Calculated properties

We ran r2SCAN on HSE06 geometries on the complex formed by a substitutional titanium impurity at the magnesium site and a magnesium vacancy in MgO (charge -1, spin 1/2, about Cs symmetry, nucleus: Ti with 6 O at 1.95 to 2.17 Å, part of the defect and with the most spin) and found that its site spin magnetisation (Voronoi-cell integration) is 0.885 electrons.
When interstitial hydrogen in InP (charge 0, spin 1/2, about C3v symmetry, nucleus: P with 4 In at 2.55 to 2.56 Å, 6.49 Å from the atom with the most spin, mean of 3 alike) is calculated with r2SCAN on HSE06 geometries (remark: this charge is never the stable one), the site spin magnetisation (Voronoi-cell integration) is 0.017 electrons.
We ran DD-PBE0 on HSE06 geometries on the complex formed by a substitutional scandium impurity at the hafnium site and a substitutional silicon impurity at the hafnium site in HfO2 (No. 29) (charge 0, spin 1/2, about C1 symmetry, nucleus: Sc with 7 O at 2.03 to 2.57 Å, part of the defect, 2.57 Å from the atom with the most spin) (remark: a lower, rearranged state exists; the electron may be partly the host's own) and found that its site spin magnetisation (Voronoi-cell integration) is -0.002 electrons.
We ran DD-PBE0 on HSE06 geometries on a substitutional platinum impurity at the gallium site in GaAs (charge +1, spin 1, about Cs symmetry, nucleus: Pt with 4 As at 2.42 to 2.44 Å, part of the defect and with the most spin) (remark: the ground state is unsure; sensitive to the k-mesh) and found that its site spin magnetisation (Voronoi-cell integration) is 0.554 electrons.